Calculated properties

corundum-type indium sesquioxide (R-3c, #167)
functional: r2SCAN
computed E$_{g}$ (direct): 1.837 eV
expt.: In2O3 (Ia-3): band gap = 2.6 eV

Rh$_{2}$Co, (0001)-cut slab, approximately 13 Å thick, {111} in cubic notation
functional: r2SCAN
remark: doubtful
work function: 5.20 eV

Cd4HgSeTe4 (Imm2), (100) surface, 9.1 Å film
functional: HSE06
surface energy γ: 0.20 J m-2

Y$_{3}$Rh(100) surface (Pnma, #62), slab thickness = 3.5 Å
functional: r2SCAN
surface energy γ: 1.28 J m-2

YWAs3 (P21/m)
functional: LDA
computed energy gap: 0.00 eV

FrAu$_{3}$Se$_{2}$ (P-3m1, #164), Ag$_{\mathrm{Au}}$, 1-in-18 replacement
functional: HSE06
remark: doubtful: it relaxed to a cell whose proportions differ from the given one's by over 8%
energy of substitution: -0.07 eV

CaRuAsF(100) surface (P4/nmm, #129), slab thickness = 12.1 Å
functional: AM05
DOS near E$_{F}$ (about ±0.2 eV): 0.324 states/eV per atom

Al$_{6}$NAsSb$_{4}$ (C2, #5)
functional: r2SCAN
a-axis length: 5.783 angstrom
unit-cell edge length b: 17.16 angstrom
c-axis lattice parameter: 5.793 angstrom

Lu2ZrO5 (Cmcm)
functional: HISS+SOC
m$_{e}$*: 0.50 m_0

In8As7Sb (P-4m2), Ti substituting for In (next to 3 As and 1 Sb), 1 in 16
functional: LDA
computed highest occupied to lowest unoccupied eigenvalue gap: 0.000 eV

TaRuCo (P63/mmc)
functional: PBEsol
lowest optical phonon frequency at Γ (imaginary shown as negative): 90.03 1/cm

Sc$_{2}$Bi$_{2}$Sb$_{2}$Te$_{9}$, isolated sheet
functional: LDA
E$_{vac}$ − E$_{CBM}$: 4.53 eV

In$_{2}$PSb (C2, #5)
functional: r2SCAN
remark: doubtful: the gap is so narrow that the bands may be inverted
m$_{e}$*: 0.03 m_0

KTiS$_{2}$ (R3m, #160), neutral v$_{\mathrm{K}}$, calculated in a cell of 28 atoms
functional: r2SCAN+D3(BJ)
DOS near E$_{F}$ (about ±0.4 eV): 0.633 states/eV per atom

TiSiC$_{2}$ (Pmc2$_{1}$, #26)
functional: WC
m$_{e}$*: 1.08 m_0

thortveitite-type indium digermanate, Ta$_{\mathrm{Ge}}$, 1-in-8 replacement
functional: HSE06
remark: doubtful: it includes the strain energy of another functional's geometry
energy of substitution: -2.41 eV

MgInAlTe4 (I-4)
functional: r2SCAN
a-axis length: 6.237 angstrom
c-axis lattice parameter: 12.34 angstrom

MgLa$_{2}$N$_{2}$(100) surface (I4/mmm, #139), slab thickness = 9.3 Å
functional: MS0
remark: doubtful: it includes the strain energy of another functional's geometry
surface energy γ: 1.09 J m-2

Ni9Ge2As (P4/mmm), Si substituting for Ge, 1 in 8
functional: r2SCAN
a-axis length: 3.531 angstrom
c-axis lattice parameter: 10.60 angstrom
mean distance between the dopant and its 12 nearest neighbours: 2.467 angstrom
relative change in volume per atom: -0.465 %

MoRu$_{2}$Ni (Imm2, #44)
functional: r2SCAN+rVV10
DOS near E$_{F}$ (about ±0.2 eV): 1.126 states/eV per atom
mean carrier speed at the Fermi energy: 3.422 10⁵ m/s

LiOsF$_{6}$ (R-3, #148)
functional: r2SCAN+rVV10
remark: doubtful: it relaxed to a cell whose proportions differ from the given one's by over 8%
atomic volume: 11.8 Å^3/atom

RhIn$_{2}$(311) surface (Fm-3m, #225), slab thickness = 11.4 Å
functional: LDA
work function: 4.41 eV

YScTi2V2Ir4 (C222)
functional: MACE-MPA-0 (machine-learned potential)
remark: doubtful: it relaxed to a cell whose proportions differ from the given one's by over 8%
atomic volume: 18.3 Å^3/atom

Rb2NaNbOF5 (I4mm), neutral F vacancy (4-fold site), 30-atom cell, from the pure elements
functional: r2SCAN+D3(BJ)
formation enthalpy: 6.42 eV